Simulation summary

compound, space group, case, theory, remark, energy of formation [eV]
ordered Mg0.75Zn0.25Ga, P-1, "neutral Mg-on-Ga antisite (MgGa), 32-atom supercell, referenced to the pure elements", DFT-HSE06, doubtful: it includes the strain energy of another functional's geometry, 0.22
Cd1 Te7 Zn6, R3m, "neutral missing Te atom (VTe) (site 5 of 7), 42-atom supercell, referenced to the pure elements", SevenNet-l3i5 (machine-learned potential), -, 2.70
Cr2 Mn1 Ti1, F-43m, "neutral Cr-on-Ti antisite (CrTi), 32-atom supercell, referenced to the pure elements", vdW-DF2, doubtful: it includes the strain energy of another functional's geometry, -0.18
Al2 Ga6 N7 P1, P3m1, "neutral missing Ga atom (VGa) (site 4 of 6), 48-atom supercell, referenced to the pure elements", DFT-HSE06, doubtful: it includes the strain energy of another functional's geometry, 5.23
Ag2 As1 S4 Zn1, I-4, "neutral missing Zn atom (VZn), 32-atom supercell, referenced to the pure elements", DFT-HSE06, doubtful: it includes the strain energy of another functional's geometry, 0.82
Ni1 O6 Sr1 Te1, P312, "neutral missing O atom (VO), 27-atom supercell, referenced to the pure elements", DFT-PBEsol, -, 2.59
CoNi2Cu, P4/mmm, "neutral Co vacancy, 32-atom cell, from the pure elements", DFT-r2SCAN, -, 1.79
In4 Ir1 Pd3, P4/mmm, "neutral missing In atom (VIn) (next to 6 In and 8 Pd), 32-atom supercell, referenced to the pure elements", DFT-PBEsol, -, 1.54
Cd3 Hg4 S8 Zn1, Pm, "neutral missing S atom (VS) (site 4 of 8), 32-atom supercell, referenced to the pure elements", r2SCAN+SOC, doubtful: it includes the strain energy of another functional's geometry, 1.71
Al2 Co1 Mn1, Fm-3m, "neutral missing Al atom (VAl), 32-atom supercell, referenced to the pure elements", MACE-MPA-0 (machine-learned potential), -, 2.76
Mo1 Pd1 Ti1 Zr1, F-43m, "neutral missing Ti atom (VTi), 32-atom supercell, referenced to the pure elements", DFT-HSE06, doubtful: it includes the strain energy of another functional's geometry, 3.92
Cr1 Hf2 N3, Immm, "neutral B interstitial (B_i), 30-atom supercell, referenced to the pure elements", DFT-PBEsol, -, 3.63
Ca2 Ni1 Pt3 Si4, P-4m2, "neutral missing Si atom (VSi) (site 3 of 3), 30-atom supercell, referenced to the pure elements", DFT-PBEsol, -, 2.57
Au6 Cu1 Pd1, P4/mmm, "neutral missing Au atom (VAu) (next to 8 Au and 4 Cu), 32-atom supercell, referenced to the pure elements", DFT-PBEsol, -, 0.73
Re1 Se8 Ta3, Imm2, "neutral missing Se atom (VSe) (site 3 of 4), 24-atom supercell, referenced to the pure elements", r2SCAN+rVV10, -, 2.65
ZrMnGa5, P4/mmm, "neutral Ga vacancy (12-fold site), 28-atom cell, from the pure elements", DFT-r2SCAN, -, 0.53
Sc7P3, P63mc, "neutral Sc interstitial, 40-atom cell, Sc-rich", PET-MAD-S 1.6 (machine-learned potential), -, 3.86
Au4 Ti3, I4/mmm, "neutral missing Au atom (VAu) (10-fold site), Au-rich limit, 35-atom supercell", DFT-r2SCAN, -, 1.52
Sc6Au5Ga, C2/m, "neutral Au vacancy (12-fold site), 36-atom cell, from the pure elements", DFT-HSE06, doubtful: it includes the strain energy of another functional's geometry, 2.12
ordered Zr0.8Ti0.2N, I4/m, "neutral missing Zr atom (VZr), 30-atom supercell, referenced to the pure elements", BEEF-vdW, doubtful: it includes the strain energy of another functional's geometry, 2.38
Sn2Ge5, P-1, "neutral Sn vacancy (next to 2 Ge and 2 Sn), 28-atom cell, Sn-rich", DFT-PBEsol, -, 1.67
S7 Se1 Ta3 W1, Cm, "neutral missing Ta atom (VTa) (site 3 of 3), 36-atom supercell, referenced to the pure elements", DFT-HSE06, doubtful: it includes the strain energy of another functional's geometry, 6.58
Ba1 In8 Mg4, C2/m, "neutral N interstitial (N_i), 26-atom supercell, referenced to the pure elements", DFT-r2SCAN, -, 0.19
Cu2 Ir7 La3, C2/m, "neutral missing Ir atom (VIr) (7-fold site), 36-atom supercell, referenced to the pure elements", DFT-HSE06, doubtful: it includes the strain energy of another functional's geometry, 1.65
C3 Si5, P3m1, "neutral missing Si atom (VSi) (site 3 of 5), Si-rich limit, 32-atom supercell", DFT (LDA), doubtful: it includes the strain energy of another functional's geometry, -1.75
O1 Sn2 Zr6, P4/mnc, "neutral Sn-on-Zr antisite (SnZr) (14-fold site), 36-atom supercell, referenced to the pure elements", BEEF-vdW, doubtful: it includes the strain energy of another functional's geometry, 1.08
Ag1 I1 In2 Te3, P1, "neutral Te-on-I antisite (TeI), 28-atom supercell, referenced to the pure elements", DFT-r2SCAN, -, 1.40
Al2 Ga2 In1 N5, Imm2, "neutral O interstitial (O_i), 30-atom supercell, referenced to the pure elements", DFT (LDA), doubtful: it includes the strain energy of another functional's geometry, 0.62
Ag1 F8 Ga1 Ni2, Cmmm, "neutral missing F atom (VF) (4-fold site), 24-atom supercell, referenced to the pure elements", DFT-HSE06, doubtful: it includes the strain energy of another functional's geometry, 3.65
Hf1 Te5, -, "neutral missing Te atom (VTe) (site 3 of 5) in a sheet, Hf-rich limit, 30-atom supercell", DFT-PBEsol, -, 0.82
Ti5In2Sn, I4/mmm, "neutral In-on-Ti antisite (next to 4 Sn and 8 Ti), 40-atom cell, from the pure elements", DFT-PBEsol, -, 0.27
N8 Sc5 Y3, Pm, "neutral missing N atom (VN) (site 1 of 8), 32-atom supercell, referenced to the pure elements", AM05, doubtful: it includes the strain energy of another functional's geometry, 3.60